Simulation summary

formula, case, functional, remark, result
the reaction HCOOH* → COOH* + H* on Mo(110) precovered with 5.3 I per nm², 1.12 nm² cell, harmonic transition-state theory on r²SCAN+rVV10//rev-vdW-DF2, "the same calculation in rev-vdW-DF2 missed its lab check on clean surfaces' barriers; the barrier may be too high, as the path starts above the reactants' lowest state; the layer rearranges into a higher form than its reference, and a lower one may exist; any barrier to entering the layer is left out", "log10 of the reaction probability per collision from the gas (300 °C, if the layer doesn't block it) 0.0"
reaction Ru(C6H6)(chd)* → Ru(chd)* + C6H6* on Ru(10-15) precovered with 5.9 O per nm², "1.69 nm² cell, chd: 1,3-cyclohexadiene", harmonic transition-state theory on r²SCAN+rVV10//rev-vdW-DF2, "the same calculation in rev-vdW-DF2 missed its lab check on clean surfaces' barriers; the layer rearranges into a higher form than its reference, and a lower one may exist; the search may have missed a lower arrangement of the layer; may be too fast, as any rise to the separated fragments isn't counted", "log10 of the reaction probability per collision from the gas (300 °C, if the layer doesn't block it) 0.0"
RhCl(PF3)2* dissociation to Rh(PF3)2* + Cl* on Si/Rh(211) with 4.5 Si atoms/nm², 1.78 nm² cell, harmonic transition-state theory on optB88-vdW//rev-vdW-DF2, "the same calculation in rev-vdW-DF2 missed its lab check on clean surfaces' barriers; the barrier may be far too high, as the path may not begin at the reactant's lowest pose; the barrier may be far too high, as the top wasn't joined to the reactant; no saddle, as the path falls straight to the products; may be too fast, as any rise to the separated fragments isn't counted", log10 of the reaction probability per collision from the gas (300 °C) 0.0
SiH3CH3* → CH3* + SiH3* step on Si-terminated C54 TiSi2(111) at an Ti pre-coverage of 17.6 nm⁻², 1.36 nm² cell, harmonic transition-state theory on r²SCAN+rVV10//rev-vdW-DF2, "the same calculation in rev-vdW-DF2 missed its lab check on clean surfaces' barriers; the barrier may be far too high, as the path may not begin at the reactant's lowest pose; the program warned about an electronic state; the path may rise further; only an estimate, as no saddle converged; further bonds break past the saddle", log10 of the reaction probability per collision from the gas (300 °C) 0.0
the reaction Al(C2H5)3* → Al(C2H5)2* + C2H5* on Al-terminated γ-TiAl(110) precovered with 2.9 CH3CH(CH3)O per nm², 1.37 nm² cell, harmonic transition-state theory on RPBE//rev-vdW-DF2, "the saddle has no imaginary mode on a rigid slab; any barrier to entering the layer is left out; may be too fast, as any rise to the separated fragments isn't counted", "log10 of the reaction probability per collision from the gas (300 °C, if the layer doesn't block it) -20.4"
the reaction IrCp(CO)2* → Ir(cyclo[CCHCHCHCH])(CO)2* + H* on Ir(111) precovered with 5.0 O per nm², 1.61 nm² cell, harmonic transition-state theory on optB88-vdW//rev-vdW-DF2, "the same calculation in rev-vdW-DF2 missed its lab check on clean surfaces' barriers; may be too fast, as any rise to the separated fragments isn't counted", "log10 of the reaction probability per collision from the gas (300 °C, if the layer doesn't block it) 0.0"
reaction Ni(iPr-amd)2* → Ni(iPr-amd)* + iPr-amd* on Al/Ni-terminated NiAl(110) precovered with 3.0 C2H5 per nm², "1.64 nm² cell, iPr-amd: N,N'-diisopropylacetamidinate", harmonic transition-state theory on optB88-vdW//rev-vdW-DF2, "the same calculation in rev-vdW-DF2 missed its lab check on clean surfaces' barriers; the surface itself rearranges; any barrier to entering the layer is left out; DFT didn't follow the whole path; may be too fast, as any rise to the separated fragments isn't counted", "log10 of the reaction probability per collision from the gas (300 °C, if the layer doesn't block it) 0.0"
surface step SiCl4* → SiCl3* + Cl* on the Ni termination of δ-Ni2Si(100) (cell axes b < a < c) covered beforehand with 5.7 CO per nm², 1.05 nm² cell, harmonic transition-state theory on r²SCAN+rVV10//rev-vdW-DF2, "the same calculation in rev-vdW-DF2 missed its lab check on clean surfaces' barriers; the layer rearranges into a higher form than its reference, and a lower one may exist; any barrier to entering the layer is left out; may be too fast, as any rise to the separated fragments isn't counted", "log10 of the reaction probability per collision from the gas (300 °C, if the layer doesn't block it) -4.9"
reaction Pt(CH2CHCH2)2* → Pt(CH2CHCH2)(CH2CHCH)* + H* on Si-terminated PtSi(011) (axes b < a < c) precovered with 3.8 CH3 per nm², 1.58 nm² cell, harmonic transition-state theory on optB88-vdW//rev-vdW-DF2, "the same calculation in rev-vdW-DF2 missed its lab check on clean surfaces' barriers; the barrier may be too high, as the path starts above the reactants' lowest state; the layer rearranges into a higher form than its reference, and a lower one may exist; the barrier may be too low, as DFT didn't follow the whole path; may be too fast, as any rise to the separated fragments isn't counted", "log10 of the reaction probability per collision from the gas (300 °C, if the layer doesn't block it) 0.0"
reaction Co(iPr-dad)2* → Co(iPr-dad)* + iPr-dad* on Co/Si-terminated CoSi(100) precovered with 2.6 CH3 per nm², "1.56 nm² cell, iPr-dad: 1,4-diisopropyl-1,4-diazabutadiene", harmonic transition-state theory on RPBE//rev-vdW-DF2, "any barrier to entering the layer is left out; no saddle, and the path may rise further; may be too fast, as any rise to the separated fragments isn't counted", "log10 of the reaction probability per collision from the gas (300 °C, if the layer doesn't block it) -36.6"
reaction MoH2Cp2* → MoH2(Cp)* + (Cp)* on Si-terminated tetragonal MoSi2(112) precovered with 6.1 Cl per nm², 1.65 nm² cell, harmonic transition-state theory on RPBE//rev-vdW-DF2, "the surface itself rearranges; the layer rearranges into a higher form than its reference, and a lower one may exist; the search may have missed a lower arrangement of the layer; may include a further rebuilding of the surface; DFT didn't follow the whole path; may be too fast, as any rise to the separated fragments isn't counted", "log10 of the reaction probability per collision from the gas (300 °C, if the layer doesn't block it) -43.8"
the reaction Si2H6* → 2 SiH3* on Si-terminated CoSi2(111) precovered with 3.4 acac per nm², "1.49 nm² cell, acac: acetylacetonate", harmonic transition-state theory on RPBE//rev-vdW-DF2, "the layer has a lower arrangement that the search missed; the barrier may be too high, as the path starts above the reactants' lowest state; the surface itself rearranges; the layer rearranges into a higher form than its reference, and a lower one may exist; the barrier may be too low, as DFT didn't follow the whole path", "log10 of the reaction probability per collision from the gas (300 °C, if the layer doesn't block it) -28.6"
reaction NiCp(NO)* → Ni(cyclo[CCHCHCHCH])(NO)* + H* on Si-terminated NiSi2(111) precovered with 7.8 Cl per nm², 1.15 nm² cell, harmonic transition-state theory on RPBE//rev-vdW-DF2, "the surface itself rearranges; the layer rearranges into a higher form than its reference, and a lower one may exist; any barrier to entering the layer is left out; may be too fast, as any rise to the separated fragments isn't counted", "log10 of the reaction probability per collision from the gas (300 °C, if the layer doesn't block it) -37.1"
cleavage of WF6* into WF5* + F* on a tetragonal WSi2(112) slab terminated by Si and pre-covered by 3.2 N(CH3)2 per nm², 1.24 nm² cell, harmonic transition-state theory on RPBE//rev-vdW-DF2, "any barrier to entering the layer is left out; may be too fast, as any rise to the separated fragments isn't counted", "log10 of the reaction probability per collision from the gas (300 °C, if the layer doesn't block it) -9.7"
"SiH3N(CH3)2(ads) → SiH2N(CH3)2(ads) + H(ads) on Si-terminated Mo3Si(110), N(CH3)2-precovered at 3.7 nm⁻²", 1.35 nm² cell, harmonic transition-state theory on r²SCAN+rVV10//rev-vdW-DF2, "the same calculation in rev-vdW-DF2 missed its lab check on clean surfaces' barriers; the layer rearranges into a higher form than its reference, and a lower one may exist; the search may have missed a lower arrangement of the layer; any barrier to entering the layer is left out; may be too fast, as any rise to the separated fragments isn't counted", "log10 of the reaction probability per collision from the gas (300 °C, if the layer doesn't block it) 0.0"
reaction Cu(P(CH3)3)(acac)* → Cu(P(CH3)3)* + acac* on Al-terminated θ-CuAl2(001) precovered with 1.6 acac per nm², "1.83 nm² cell, acac: acetylacetonate", harmonic transition-state theory on RPBE//rev-vdW-DF2, "the layer rearranges into a higher form than its reference, and a lower one may exist; any barrier to entering the layer is left out; only an estimate, as no saddle converged; may be too fast, as any rise to the separated fragments isn't counted", "log10 of the reaction probability per collision from the gas (300 °C, if the layer doesn't block it) -3.2"
"Ti(CH3)Cl3* → Ti(CH3)Cl2* + Cl* on H-precovered, Al-terminated Al3Ti(110) (17.1 H/nm²)", 1.4 nm² cell, harmonic transition-state theory on rev-vdW-DF2, "this method missed its lab check on clean surfaces' barriers; the search may have missed a lower arrangement of the layer; any barrier to entering the layer is left out; may be too fast, as any rise to the separated fragments isn't counted", "log10 of the reaction probability per collision from the gas (300 °C, if the layer doesn't block it) 0.0"
RuO4(ads) → RuO3(ads) + O(ads) over Cl-precovered (6.2 per nm²) Ru/Si-terminated RuSi(110) of the CsCl type, 0.97 nm² cell, harmonic transition-state theory on RPBE//rev-vdW-DF2, "the saddle has no imaginary mode on a rigid slab; the surface itself rearranges; the layer rearranges into a higher form than its reference, and a lower one may exist; the search may have missed a lower arrangement of the layer; may be too fast, as any rise to the separated fragments isn't counted", "log10 of the reaction probability per collision from the gas (300 °C, if the layer doesn't block it) 0.0"
formation of Al(CH3)2* and H* from AlH(CH3)2* on the Al/Ir-terminated IrAl(110) slab with Cl preadsorbed at an areal density of 7.8 nm⁻², 1.02 nm² cell, harmonic transition-state theory on rev-vdW-DF2, "this method missed its lab check on clean surfaces' barriers; the saddle has no imaginary mode on a rigid slab; the layer rearranges into a higher form than its reference, and a lower one may exist; any barrier to entering the layer is left out; the saddle is mainly another motion than the bond's breaking", "log10 of the reaction probability per collision from the gas (300 °C, if the layer doesn't block it) 0.0"
reaction Ni(CH2CHCH2)(Cp)* → Ni(cyclo[CCHCHCHCH])(CH2CHCH2)* + H* on Ni/Si-terminated NiSi(111) precovered with 3.5 CH3 per nm², 1.16 nm² cell, harmonic transition-state theory on RPBE//rev-vdW-DF2, "the barrier may be far too high, as the path may not begin at the reactant's lowest pose; the layer rearranges into a higher form than its reference, and a lower one may exist; may be too fast, as any rise to the separated fragments isn't counted", "log10 of the reaction probability per collision from the gas (300 °C, if the layer doesn't block it) -23.0"
the reaction Sc(acac)3* → Sc(CH3C(O)CHC(CH2)O)(acac)2* + H* on Al/Sc-terminated Al3Sc(111) precovered with 10.3 Sc per nm², "2.03 nm² cell, acac: acetylacetonate", harmonic transition-state theory on rev-vdW-DF2, "this method missed its lab check on clean surfaces' barriers; the surface itself rearranges; may be too fast, as any rise to the separated fragments isn't counted", log10 of the reaction probability per collision from the gas (300 °C) 0.0